{"compound": "MgSnPbTe3", "space_group": "Imm2", "method": "r2SCAN", "calculated density [g/cm^3]": 6.457, "average nearest-neighbor distance [angstrom]": 3.057, "lattice constant a [angstrom]": 4.435, "lattice parameter b [angstrom]": 6.358, "c [angstrom]": 13.37, "mean distance d_avg of the 6 nearest atoms from the Mg site [angstrom]": 3.062}
{"compound": "SrAl2S4", "space_group": "I422", "system": "on the lattice of BaAl2S4", "method": "HSE06", "remark": "without LO-TO splitting", "maximum zone-center phonon frequency (no LO-TO splitting) [cm-1]": 512}
{"compound": "HfSnO₃", "space_group": "R3m", "method": "SevenNet-l3i5 (machine-learned potential)", "G_Hill [GPa]": 50.21, "Hill-averaged Young's modulus [GPa]": 132.1, "max. Γ phonon freq. (computed cell) [cm-1]": 738.1, "ν_VRH": 0.315, "longitudinal sound speed in the polycrystalline material [km s⁻¹]": 4.893, "isotropic aggregate V_S [km s⁻¹]": 2.541}
{"compound": "CdN₆", "space_group": "C2", "method": "r2SCAN", "low-frequency dielectric constant": 8.3}
{"compound": "Ga₅InP₆", "space_group": "P3m1", "method": "GFN1-xTB (tight binding)", "elastic modulus C44 [GPa]": 30.35, "ν_VRH": 0.276, "empirically predicted hardness H_V [GPa]": 5.653, "longitudinal sound speed in the polycrystalline material [km s⁻¹]": 5.550, "isotropic aggregate V_S [km s⁻¹]": 3.089, "Debye characteristic temperature from elastic data [K]": 360.7}
{"compound": "AuKSe₂", "space_group": "P4/mbm", "system": "-3% biaxial strain parallel to (100)", "method": "PET-MAD-S 1.6 (machine-learned potential)", "energy relative to the unstrained structure [meV/atom]": 10.45, "⟨σ_∥⟩ (tension positive) [GPa]": -2.032}
{"compound": "MoRbSO₆", "space_group": "P312", "method": "PBEsol+U", "atomic volume [Å^3/atom]": 14.6}
{"compound": "CaAlF6", "space_group": "Fm-3m", "method": "LDA", "ΔE_f [eV atom⁻¹]": -3.47}